Computed values

V6SbN2 [P312] was studied in PW91, where its volume equals 13.6 Å³ per atom.